Computed values

According to r2SCAN meta-GGA, CoRh (Pm-3m, No. 221) has an E_f of -0.01 eV atom⁻¹.